amorphous In-Ga-Zn-O (In:Ga:Zn = 2:1:3), O atom (bonded to 2 In and 2 Zn; 3.68 Å from the defect) at interstitial H (charge +1; as a hydroxyl; nearest metals In at 2.6 Å, Ga at 2.6 Å, In at 2.7 Å, In at 3.1 Å and In at 3.2 Å) by LAK on r2SCAN geometries (remark: such values missed their lab check; a learned potential made the glass; includes a lasting rearrangement of the glass) → NQCC C_Q for ¹⁷O 1.67 MHz
clean Si-Co-Si trilayer-terminated CoSi2(111), surface Co atom (bonded to 7 Si, and to I of the adsorbate; 0.5 Å below the adsorbate-free surface's top heavy atom; one of 3 alike) beside intact adsorbed SiI4, coverage 0.91 per nm² by RPBE ΔSCF on r2SCAN+rVV10 geometries (remark: its lab check passed, but had no case like this; at best metastable, as a reacted form is lower) → cobalt 2p3/2 core-electron binding energy shift (ΔCEBE) from the same level in the substrate -0.27 eV
Ta(110) with 0.8 Cl per nm² on its terrace, etch step *Ta + *Cl → TaCl(g) (the Ta is an adatom, and takes Cl from the terrace), 1.23 nm² cell by RPBE//r2SCAN+rVV10 (remark: not checked against measurements) → reaction energy to the adsorbed products, before desorption 0.27 eV, energy change to the adsorbed product in its lowest-energy binding mode found 0.46 eV
antiferrodistortive strontium titanate, vanadium-for-titanium substitution, charge 0, spin 1/2, about C1 symmetry, nucleus: Ti with 6 O at 1.87 to 2.05 Å, 3.87 Å from the atom with the most spin, mean of 2 alike by PBEsol on HSE06 geometries (remark: hardly checked against measurements for such a metal; some of the distortion may be the host's own) → ⁴⁷Ti isotropic hyperfine coupling constant 2.02 MHz, ⁴⁷Ti anisotropic hyperfine coupling b (A∥ = a + 2b) 0.58 MHz
Si-O bond scission in Si(OSiH3)(CH3)2-OSiH3 (low-k OSG cluster model) by aqueous HF in the presence of H3PO4, 3 further explicit waters, etchant at 1 mol/L, its parts already together, associative path by ωB97M-V/C-PCM//B3LYP-D4 (remark: this method missed its lab check; in ωB97M-V/SMD it lies below a neighboring minimum, so is no barrier from that side) → G_rel of transition state 2 (H transfer and Si–O bond rupture, 25 °C, zero at the isolated reactants) 89.9 kJ mol⁻¹
molybdenum phosphide (space group P-6m2, No. 187), Mn(i) by PBEsol on r2SCAN geometries → Mn magnetic moment 0.54 μ_B
zirconium disilicide (space group Cmcm, No. 63), unsupported nanowire of diameter 0.59 nm with its axis along [001], made, 6 atoms per repeat, as Zr2Si4 by DFT (r2SCAN) (remark: magnetic here, unlike the bulk, perhaps spuriously) → largest local magnetic moment on any atom 0.44 μ_B, minimum atomic magnetic moment m_min (negative when opposite to the largest moment) 0.00 μ_B, summed site magnetic moments Σm_i per 6-atom cell 0.88 μ_B
non-crystalline GeO2, reaction Ge-O + HCl → Ge-Cl + H-O of one molecule with one Ge-O bond, at one 1.75 Å bond picked as typical, with the attacked Ge bonded to 4 O, and the leaving O to 2 Ge at an angle of 126° to the bond by r2SCAN+rVV10 (remark: a learned potential made the glass) → ZPE correction to the energy of the reactant complex (relative to the isolated molecule and pristine glass) 0.06 eV, zero-point energy correction to the reaction energy (relative to the free gas and the empty glass) 0.13 eV
a-SiO2 surface at a coverage of 4.1 OH/nm², band of the bend of OH bonded to Si (mixed with the antisymmetric Si-O stretch of OH bonded to Si; the 2nd highest in wavenumber of 3 such; one mode per cell) at the reacting site after the step (O)2Hf(NEtMe)2* + H2O → (O)2Hf(NEtMe)(OH)* + HNEtMe (earlier: Hf(NEtMe)4 binds at O-H and loses NEtMe as HNEtMe, then the grafted group loses NEtMe as HNEtMe to another O-H), 1.5 nm² cell by DFT (PBEsol) (remark: not checked against measurements; one small patch, and a learned potential made the glass; the product may have lower forms; rough, from few k-points) → I_IR per cell (in-plane, x + y) 73 km/mol
gaseous SeCl(SMe), name: chloro(methanethiolato)selenium by ωB97M-V//ωB97X-D3(BJ) → Se 4p contribution to the orbital occupied by the extra electron at the optimized anion geometry 47 %, Cl 3p contribution to the orbital occupied by the extra electron at the optimized anion geometry 41 %, S 3p contribution to the orbital occupied by the extra electron at the optimized anion geometry 8 %
niobium nitride (space group P-6m2, No. 187), germanium diffusion via vacancies, on Nb's site, paired with a vacancy of Nb by DFT (r2SCAN) (remark: this method missed its lab check) → Q at fixed vacancy concentration 2.06 eV
HF-induced Si–H bond breaking in the silicon model cluster Si(SiH3)3–H in water, no further explicit waters, etchant at 1 mol/L, direct path with no adduct by ωB97M-V/C-PCM//B3LYP-D4 (remark: this method missed its lab check; the change with temperature is unreliable) → log10 of the Eyring rate constant per bond (s⁻¹) at 80 °C and 1 M etchant -14.5
Aurivillius-phase strontium bismuth tantalate (space group Cmc2_1, No. 36), Ce(Sr) by G0W0 from r2SCAN + r2SCAN relaxation energies (remark: less sure for a partly filled d or f shell; the host's gap is unsure; a doubtful quasiparticle; not converged with the cell's size; not checked against measurements) → (+2/+1) thermodynamic transition level above the valence band edge 1.89 eV
V_O defect in amorphous In-Ga-Sn oxide, In/Ga/Sn = 4/1/1, mean over 3 sites with 1 In + 1 Ga + 1 Sn around the O site, Fermi level at the conduction band minimum, against ½O2 by hybrid DFT (HSE06) (remark: a learned potential made the glass; not checked against measurements) → formation energy in charge state +2 1.95 eV
4H-SiC:Pb (P63mc, [Pb] = 3.0×10²¹ cm⁻³, 6.25% of Si sites), periodic array of neutral dopants, site beside 4 C (hexagonal), at the undoped r2SCAN lattice, site symmetry 3m, no spin-orbit coupling by DFT (r2SCAN) (remark: not checked against measurements; another form is close in energy, and other methods may prefer it) → M_rms·V_cell for dopant scattering of electrons (q = 1.18 Å⁻¹, states 0.00 eV from E_c) 35 eV Å³
wurtzite GaN (space group P63mc), Si on Ga's site next to interstitial N, charge +1, Cs symmetry, local vibrational mode: the 3rd highest of 11, mainly a stretch of N-Si by RPBE at r2SCAN's lattice → ω_harm 826 cm⁻¹